Calculated properties

Calculations on hexagonal BN (+3.6% [1-100]/[11-20] shear strain) with rev-vdW-DF2 yield a total energy per atom referenced to zero strain of 12.34 meV atom⁻¹ and a shearing stress (τ) of 12.23 GPa. With SevenNet-0 (machine-learned potential), we obtain for Si5GeP8 (Pm) (+3% biaxial strain in the (010) plane, other dimensions held) a total energy per atom referenced to zero strain of 11.74 meV atom⁻¹ and an avg. in-plane stress (+ = tension) of 2.720 GPa. With EAM (force field), we obtain for orthorhombic Ni5PtFe2 (#47) (-2% biaxial strain parallel to (001)) a total energy per atom referenced to zero strain of 4.586 meV atom⁻¹ and an avg. in-plane stress (+ = tension) of -3.471 GPa. With PET-MAD-S 1.6 (machine-learned potential), we obtain for Pb2ZrSnO6 (P4mm) (+0.5% biaxial strain in the (110) plane) a total energy per atom referenced to zero strain of 0.585 meV atom⁻¹ and an avg. in-plane stress (+ = tension) of 1.303 GPa. Calculations on monoclinic Li3SbNi2O6 (#15) (-0.75% biaxial strain parallel to (100)) with PET-OMat-S (machine-learned potential) yield a total energy per atom referenced to zero strain of 1.038 meV atom⁻¹ and an avg. in-plane stress (+ = tension) of -2.273 GPa. With PET-MAD-S 1.6 (machine-learned potential), we obtain for L11 CuNi (-2.4% strain along [1-100], no Poisson relaxation) a total energy per atom referenced to zero strain of 6.751 meV atom⁻¹ and a tension-positive uniaxial stress of -8.651 GPa. Calculations on trigonal Sn4Ge2Se3Te3 (#156) (+6.75% [0001]/[11-20] shear strain) with PBEsol yield a total energy per atom referenced to zero strain of 15.25 meV atom⁻¹ and a shearing stress (τ) of 2.752 GPa. With PBE+D3, we obtain for nitratine (NaNO3) (R-3c) (-2.4% biaxial strain in the (0001) plane) a total energy per atom referenced to zero strain of 2.952 meV atom⁻¹ and an avg. in-plane stress (+ = tension) of -1.573 GPa. Calculations on orthorhombic Ni2Hf3Si3 (#63) (-3% biaxial strain in (001), no Poisson relaxation) with PET-OMat-S (machine-learned potential) yield a total energy per atom referenced to zero strain of 35.98 meV atom⁻¹ and an avg. in-plane stress (+ = tension) of -13.53 GPa. With PBEsol, we obtain for rhombohedral ZnCdSi2O6 (#146) (under uniaxial strain of +1% in the [1-100] direction) a total energy per atom referenced to zero strain of 0.806 meV atom⁻¹ and a tension-positive uniaxial stress of 2.871 GPa. With PBEsol, we obtain for tetragonal TiCu2Cs2Se4 (#132) (-1% biaxial strain parallel to (001)) a total energy per atom referenced to zero strain of 1.239 meV atom⁻¹ and an avg. in-plane stress (+ = tension) of -0.658 GPa. Calculations on C49-TiSi2 (under uniaxial strain of -2% in the [010] direction) with MACE-MPA-0 (machine-learned potential) yield a total energy per atom referenced to zero strain of 3.484 meV atom⁻¹ and a tension-positive uniaxial stress of -3.927 GPa. With PET-OMat-S (machine-learned potential), we obtain for TiMoCoAl (Pmmm) (+3% biaxial strain in the (010) plane, other dimensions held) a total energy per atom referenced to zero strain of 27.24 meV atom⁻¹ and an avg. in-plane stress (+ = tension) of 9.726 GPa. With PET-OMAD-S (machine-learned potential), we obtain for tetragonal Sn4Au3InCu4 (#99) (+0.8% biaxial strain parallel to (001)) a total energy per atom referenced to zero strain of 0.726 meV atom⁻¹ and an avg. in-plane stress (+ = tension) of 0.794 GPa. With r²SCAN, we obtain for NiAs-type SnPt (under uniaxial strain of +1% in the [11-20] direction) (remark: doubtful: it includes the strain energy of another functional's geometry) a total energy per atom referenced to zero strain of 1.369 meV atom⁻¹. With PBEsol, we obtain for monoclinic Si2GeO6 (#5) (+2.4% biaxial strain parallel to (001)) a total energy per atom referenced to zero strain of 2.924 meV atom⁻¹ and an avg. in-plane stress (+ = tension) of 1.681 GPa. With rigid-ion Morse (force field), we obtain for tetragonal TiBaO3 (#99) (+0.5% biaxial strain parallel to (100)) (remark: doubtful) a total energy per atom referenced to zero strain of 0.411 meV atom⁻¹ and an avg. in-plane stress (+ = tension) of 1.024 GPa. Calculations on trigonal YLaO3 (#156) (under uniaxial strain of -1.2% in the [1-100] direction) with SevenNet-0 (machine-learned potential) yield a total energy per atom referenced to zero strain of -0.040 meV atom⁻¹ and a tension-positive uniaxial stress of -0.004 GPa. With PET-OMat-S (machine-learned potential), we obtain for CsCl-type AgLi (#221) (under uniaxial strain of +1% in the [110] direction) a total energy per atom referenced to zero strain of 0.099 meV atom⁻¹ and a tension-positive uniaxial stress of 0.235 GPa. With PET-OMat-S (machine-learned potential), we obtain for orthorhombic Si7Ge3Sn4 (#44) (under uniaxial strain of +1.5% in the [010] direction) a total energy per atom referenced to zero strain of 1.699 meV atom⁻¹ and a tension-positive uniaxial stress of 1.426 GPa. Calculations on anatase-type SnO2 (under uniaxial strain of -2% in the [110] direction) with PET-OMat-S (machine-learned potential) yield a total energy per atom referenced to zero strain of 1.908 meV atom⁻¹ and a tension-positive uniaxial stress of -2.091 GPa. With SevenNet-l3i5 (machine-learned potential), we obtain for rhombohedral Ni2Co2WSi7 (#160) (+1% biaxial strain parallel to (0001)) a total energy per atom referenced to zero strain of 1.805 meV atom⁻¹ and an avg. in-plane stress (+ = tension) of 2.163 GPa. With r²SCAN, we obtain for wolframite-type NbScO4 (+2% biaxial strain in (001), no Poisson relaxation) a total energy per atom referenced to zero strain of 10.77 meV atom⁻¹ and an avg. in-plane stress (+ = tension) of 7.593 GPa. With MACE-MPA-0 (machine-learned potential), we obtain for rhombohedral AlZnScO4 (#160) (+2% biaxial strain in (0001), no Poisson relaxation) a total energy per atom referenced to zero strain of 10.33 meV atom⁻¹ and an avg. in-plane stress (+ = tension) of 7.036 GPa.